| Crystal | Symmetry | Method | Computed minimum direct band gap [eV] |
|---|---|---|---|
| GaNbO4 | I-4m2 | M06-SX | 4.092 |